First-principles data

When ordered Sn0.25Si0.75C (P-43m) (under uniaxial strain of -1.6% in the [111] direction) is calculated with DFT-LDA, the length of lattice vector a is 4.475 Å, the density is 4.653 g cm⁻³, the mean nearest-neighbour distance is 1.908 Å, the shortest center-to-vertex distance in the Sn coordination polyhedron is 2.074 Å, the d_max from Sn to its first coordination shell is 2.085 Å and the mean transverse normal strain is 0.229 %.